Simulation summary

am-In₂O₃, In atom (bonded to 6 O; to 7 O without the defect; 2.39 Å from the defect) at an O vacancy holding one H (charge +1; as H on metal; the missing O was bonded to 4 In; nearest metals In at 2.0 Å, In at 2.4 Å, In at 2.5 Å, In at 2.6 Å and In at 3.4 Å); r²SCAN (remark: such values missed their lab check, which had only other elements; a learned potential made the glass); ¹¹⁵In NMR quadrupolar coupling parameter C_Q: 168 MHz; EFG asymmetry parameter η: 0.77
amorphous Ga-Zn oxide (Ga:Zn = 2:1), O atom (bonded to 2 Ga and 1 Zn; 3.48 Å from the defect) at an O vacancy holding two H (charge +2; as one H on metal and a hydroxyl; the missing O was bonded to 2 Ga and 1 Zn; nearest metals Zn at 1.7 Å, Ga at 1.8 Å, Ga at 3.1 Å, Ga at 3.3 Å and Ga at 3.3 Å); LAK on r2SCAN geometries (remark: such values missed their lab check; a learned potential made the glass; includes a lasting rearrangement of the glass); NQCC C_Q for ¹⁷O: 4.75 MHz
amorphous Si₂N₂O terminated with 1.7 NH₂, 3.4 OH and 3.4 NH groups per nm², etch step (*NH)2(*O)SiF + HCl(g) → (*NH)2SiClF + *OH (HCl breaking the Si-O back bond), at the Si that starts bonded to F at 1.59, O at 1.64, N at 1.69 and N at 1.71 Å, whose 1.64 Å bond breaks, 1.18 nm² cell; HSE06-D3(BJ)//r2SCAN+rVV10 (remark: r2SCAN+rVV10 missed its lab check on barriers; a higher saddle may lie on the way; a proton is already shared or passed in the adsorbed state; its edge-sharing tetrahedra may be unusually reactive; one patch of a glass that a learned potential made; one site of one small amorphous model; the surface is metastable, as it has a lower form); activation barrier relative to the adsorbed reactants: 1.94 eV
w-AlN, Ga on the Al site neighboring Zr on the Al site, charge 0, spin 1/2, about Cs symmetry, nucleus: N with 3 Al at 1.85 to 1.87 Å and 1 Zr at 2.14 Å, 2.14 Å from the atom with the most spin; HSE (remark: the sign means little, as η is near 1); ¹⁴N quadrupole coupling constant e²qQ/h: 0.59 MHz; EFG asymmetry parameter η: 0.96
Si₄O₅N₂/Si(001), Si dangling bond (backed by three Si, a centre of the Pb family) near the interface, 0.9 Å into the Si from interface 1, total charge -1, reaction: Si-H → bare Si + H in a nearby bond; HSE (remark: one path at one site in one model; an end point may not be fully relaxed; the path dips below its end; the products have a lower arrangement; this method missed its lab check); energy of the final state relative to the neutral passivated site alone and an electron at the conduction edge of Si: 2.41 eV
indium zinc oxide (amorphous, 5 In per 1 Zn), In atom (bonded to 5 O; to 4 O without the defect; 3.43 Å from the defect) at interstitial H (charge +1; as a hydroxyl; nearest metals In at 2.6 Å, In at 2.7 Å, In at 2.8 Å, In at 2.9 Å and In at 3.0 Å); r²SCAN (remark: such values missed their lab check, which had only other elements; a learned potential made the glass); ¹¹⁵In NMR quadrupolar coupling parameter C_Q: 305 MHz; EFG asymmetry parameter η: 0.51
the gas-phase dissociative ionization e⁻ + Ir(Me-amd) → Ir + Me-amd⁺ (rearranged) + 2 e⁻, Me-amd: N,N'-dimethylacetamidinato; CCSD(T)//ωB97X-D3(BJ) (remark: not checked against measurements; includes a large, rough spin-orbit shift); thermochemical threshold Eth(0 K): 11.42 eV
amorphous In-Ga-Zn-O (In:Ga:Zn = 3:2:1), O atom (neighbours Ga at 1.84 Å (which has 4 O), Ga at 1.92 Å (5 O), In at 2.08 Å (6 O)), defect-free, quenched sample 3; r2SCAN ΔSCF (remark: not checked against measurements; a learned potential made the glass); O 1s core-level shift (CLS) from the mean O binding energy in the pristine film: -0.28 eV
intermediate of the gas-phase reaction Ru(C2H5)Cp(CO)2 + C6H5OH → Ru(OC6H5)Cp(CO)2 + C2H6, singlet, whose only reacting bonds are the old Ru-C and the new H-C, off the path; second reactant: a molecular model of a phenolic hydroxyl; surface modeled: an oxidised carbon mask, or a resist; ωB97X-D3(BJ); H–C distance (bond formed in the reaction): 1.16 angstrom; Mayer bond order of the new H–C bond made by the reaction: 0.69
hydroxylated m-ZrO₂(1̄11) at a bridging OH coverage of 4.5 nm⁻², C atom (bonded to H, C and N; one of 2 alike) of intact adsorbed 1,3-dimethylimidazol-2-ylidene, coverage 0.75 per nm²; r2SCAN ΔSCF on r2SCAN+rVV10 geometries (remark: not checked against measurements; a bond of the surface opens); core-level C 1s binding-energy shift (relative to C bonded to H, C and N in gaseous IMe): -0.01 eV; initial-state part of the C 1s shift (relative to C bonded to H, C and N in gaseous IMe): 0.99 eV; final-state (screening) part of the C 1s shift (relative to C bonded to H, C and N in gaseous IMe): -1.00 eV
amorphous InGaZnO4 of low density (5.53 g/cm³), O atom (bonded to 2 In and 1 Zn; 3.62 Å from the defect) at interstitial H (charge +1; as a hydroxyl; nearest metals Ga at 2.3 Å, Zn at 2.3 Å, Zn at 2.7 Å, Ga at 2.8 Å and In at 3.0 Å); HSE06 on r2SCAN geometries (remark: such values missed their lab check; a learned potential made the glass); NQCC C_Q for ¹⁷O: 6.10 MHz
HfO₂ (polar orthorhombic Pca2₁) doped with La on 6.25% of the cation sublattice and charge-balanced by vacancies on 1.56% of O sites, (001) film at +1% biaxial strain, one quasi-random Hf30La2O63 cell, uniform polarization reversal with oxygen crossing the cation planes, through Pbcm; GGA-PBEsol (remark: the same calculation in r2SCAN+rVV10 missed its lab check; real films switch at far lower fields); ideal coercive field from the steepest point of the switching energy profile, forward: 17.5 MV/cm; Ec,int from the path's maximum slope, backward direction: 17.5 MV/cm
the reaction Al(C2H5)3* + RuCl2(CO)3* → Al(C2H5)3Cl* + RuCl(CO)3* on Al/Ru-terminated RuAl(110); rev-vdW-DF2 (remark: the barrier may be too low, as DFT didn't follow the whole path); ruthenium-chlorine distance in the activated complex (bond being broken): 3.09 angstrom; d(Al–Cl) at the transition state for the incipient bond: 3.16 angstrom; magnitude of the TS imaginary frequency with the slab atoms held fixed: 20 cm-1; net Bader charge on the adsorbate in the activated complex: -2.00 e; zero-point energy correction to the forward activation energy: 0.02 eV
baddeleyite-type HfO₂, Mg on the Hf site, charge +1, 1 unpaired electron; HSE06 (partly with r2SCAN force constants) + T-matrix (remark: not checked against measurements; the defect's scattering is probably a little low; a charged defect's resonance can depend on the cell's size; leaves out scattering by the defect's spin or reorientation; the host's anharmonic force constants fit less well than usual); lowest frequency of resonant phonon scattering, identified from phase shifts, sharp or broad: 4.4 THz
amorphous In-Ga-Zn-O (In:Ga:Zn = 2:3:1), O atom (bonded to 3 In; 3.71 Å from the defect) at an O vacancy holding one H (charge +1; as H on metal; the missing O was bonded to 2 In and 1 Ga; nearest metals Ga at 1.9 Å, In at 1.9 Å, In at 2.5 Å, Ga at 2.9 Å and Zn at 3.0 Å); r²SCAN (remark: such values missed their lab check; a learned potential made the glass); NQCC C_Q for ¹⁷O: 6.12 MHz; EFG asymmetry parameter η: 0.25
bare NiSi (010) substrate (Pnma axes, b < a, c), Zr atom (bonded to 4 N, and to Ni and Si of the surface) of intact adsorbed Zr(NMe2)4, coverage 0.44 per nm²; RPBE ΔSCF on r2SCAN+rVV10 geometries (remark: not checked against measurements; the thin slab distorts; the surface is metastable, as it has a lower form; partly dissociated, with a bond stretched by over 18%; less sure for a transition metal in a compound); core-level Zr 3d5/2 binding-energy shift (relative to Zr bonded to 4 N in gaseous Zr(NMe2)4, after adding the adsorbate-free surface's work function): -0.10 eV
cubic diamond (C), substitutional Sr, charge +1, 3 unpaired electrons, no free-carrier scattering; PBEsol (partly with r2SCAN force constants) + T-matrix and Boltzmann transport (remark: the same calculation in r2SCAN missed its lab check on dopants that give free carriers; leaves out scattering by the defect's spin or reorientation; rough, as it's largely extrapolated to long waves; from a small supercell, whose images affect the defect strongly); phonon heat conductivity for 1 × 10²¹ defects per cubic centimeter at 300 K: 92.6 W/(m K)
cubic ZnO (100) slab model (rock salt, Fm-3m, 8 cation layers, no substrate), 2×2 cell, with 2 H2O taken up on each face per 36 Å² cell; LDA on r2SCAN+rVV10 geometries (remark: not checked against measurements); ΔE vs. bulk WZ (P63mc) + free H₂O at 0 K: 223.1 meV per cation; ΔE of the parent bulk phase versus wurtzite (P63mc): 216.6 meV per cation
α-cristobalite SiO₂(101) slab with 4.9 single Si–OH groups per square nanometer of surface, reaction O-Ta(NMe2)4* + H2 → O-TaH(NMe2)3* + HNMe2 (co-reactant's ligand exchange; following O-H* + Ta(NMe2)5 → O-Ta(NMe2)4* + HNMe2; the grafted Ta is bonded to one O of the surface), 1.63 nm² cell; HSE06-D3(BJ)//r2SCAN+rVV10 with a ωB97M-V cluster correction (remark: not checked against measurements); pre-reaction adsorption energy (negative = energetically favorable): -0.07 eV; final-state energy with the by-product desorbed, referenced to the isolated reactants: 0.67 eV; reaction energy ΔEr before product desorption, referenced to the separated reactants: -0.34 eV; gaseous product desorption energy: 1.01 eV
ordered Hf₀.₅Zr₀.₅O₂ (Pc), W on the Hf site neighboring an interstitial H atom, polar orthorhombic phase, Hf and Zr in alternate (001) planes, charge 0, spin 1/2, about C1 symmetry, nucleus: W with 1 H at 1.65 Å and 7 O at 2.05 to 2.22 Å, part of the defect and with the most spin; HSE (remark: transition-metal guests' couplings missed their lab check; much of the isotropic part may be the PAW potential's error; the PAW potential made test molecules' isotropic parts too large; the orbital term is left out, and may be large; the isotropic part lacks core polarization; in a test radical the isotropic part was over 25% off the all-electron value); tungsten-183 principal hyperfine parameter of least magnitude: -172 MHz; principal ¹⁸³W hyperfine coupling constant (second largest in magnitude): -190 MHz; largest-magnitude ¹⁸³W HFC principal component: -284 MHz
tetragonal ZrSiO₄ (I4₁/amd), C on the O site; r²SCAN (remark: this charge state isn't settled); minimum C–O interatomic distance in charge state +6: 1.22 angstrom; C displacement from the ideal lattice site, charge state +6: 1.97 angstrom; minimum C–O interatomic distance in charge state +4: 1.14 angstrom; C displacement from the ideal lattice site, charge state +4: 0.99 angstrom
zinc-blende AlP (F-43m), Au on Al's site; r2SCAN with HSE06 band edges (remark: a further charge may be stable); highest stable charge state: 1 e; lower limit of the stable charge states: -2 e
additional hafnium atom in the amorphous TaB₂ matrix, relaxed from the largest voids, mean over sites; RPBE on r2SCAN geometries (remark: the same calculation in r2SCAN missed its lab check; a learned potential made the glass; other atoms move most in some hops; some hops don't start from their lowest state; the glass settled further at some sites; single hops understate the barrier to diffusion); min Em (single hop): 2.95 eV; solution energy at the saddle point of the lowest-barrier hop, relative to bulk Hf: 2.58 eV
dissociation of adsorbed CO into C and O adatoms on Mo(110) with 10.7 preadsorbed F atoms per nm², 1.12 nm² cell; r2SCAN+rVV10//rev-vdW-DF2 (remark: the same calculation in rev-vdW-DF2 missed its lab check on clean surfaces' barriers; the layer rearranges into a higher form than its reference, and a lower one may exist; the layer has a lower arrangement that the search missed); reaction barrier measured from the adsorbed reactant: 1.05 eV
amorphous In-Zn oxide (In:Zn = 1:2), O atom (bonded to 3 In and 1 Zn; 3.20 Å from the defect) at an O vacancy with one H 2.5 Å away (charge -1; as H on metal; the missing O was bonded to 1 In and 3 Zn; the metals nearest to the vacant site are In at 1.6 Å, Zn at 1.8 Å, Zn at 1.8 Å, Zn at 2.1 Å and In at 3.4 Å); r²SCAN (remark: such values missed their lab check; a learned potential made the glass; it may ionize in a larger cell; metals trap two of the electrons, and in HSE06 such forms are almost never as stable as charge +1); NQCC C_Q for ¹⁷O: 2.91 MHz; EFG asymmetry parameter η: 0.56
amorphous Ga-Zn oxide (Ga:Zn = 5:1), O atom (bonded to 3 Ga; 2.44 Å from the defect) at interstitial H (charge -1; as H on metal; nearest metals Ga at 1.7 Å, Ga at 1.8 Å, Ga at 2.8 Å, Ga at 3.0 Å and Ga at 3.6 Å); LAK on r2SCAN geometries (remark: such values missed their lab check; a learned potential made the glass; usually not the lowest form at this charge; includes a lasting rearrangement of the glass); NQCC C_Q for ¹⁷O: 4.89 MHz
cubic GaAs, interstitial Ar (Arᵢ) diffusion, path: the lowest for long-range travel, charge 0; r²SCAN; migration barrier: 1.01 eV
a CuInP2S6-type monolayer of AgGaP2S6, relaxed from a polar start; r²SCAN (remark: not checked against measurements; it has no polar well); in-plane lattice parameter a: 6.074 angstrom; separation of the two outermost atomic planes: 3.27 angstrom; vacuum-to-vacuum electrostatic potential step (top minus bottom): 0.001 V
aqueous cleavage of the Si-N bond of Si(SiH3)3-NHSiH3 (a cluster model of silicon-rich nitride) by water (helped by H3PO4), 3 further explicit waters, etchant at 1 mol/L, direct path with no adduct; B3LYP-D4/C-PCM (remark: this method missed its lab check; ωB97M-V's Si-N barriers are far below those from measured etch rates); Gibbs free energy rise ΔG (25 °C, between the two barrier-defining points of ωB97M-V): 53.9 kJ mol⁻¹
β-SiC, Au on the Si site, neutral, 3 unpaired electrons; PBEsol (partly with r2SCAN force constants) + T-matrix (remark: not checked against measurements; leaves out scattering by the defect's spin or reorientation; from a small supercell, whose images affect the defect strongly); lowest frequency of resonant phonon scattering, identified from phase shifts, sharp or broad: 2.9 THz
free-standing (100) slab of polar orthorhombic (Pca21) Hf₀.₅Zr₀.₅O₂ with 6 cation layers, polar axis c, Hf and Zr in alternate planes, 1×2 cell, bare, doped with 2 Sc for Hf and 1 O vacancy per 51 Å² cell, dopants in the outermost cation layer at the face with the lower vacuum level before doping; LDA on r2SCAN+rVV10 geometries (remark: not checked against measurements); scandium dissolution energy (bixbyite Sc₂O₃ in, monoclinic HfO₂ out): -0.202 eV per Sc; dopant-induced change in the vacuum energy difference across the slab (surface with higher E_vac before doping minus the opposite surface): 0.41 eV
rutile SnO₂ (P4₂/mnm), O interstitial, net spin 1 μB at charge +1 and 0 μB at charge 0; DD-r2SCAN; mass-weighted structural difference ΔQ = (Σ mi ΔR_i²)^½ between charge states +1 and 0: 4.17 amu^½ Å; largest atom displacement on changing charge state, +1/0: 0.28 angstrom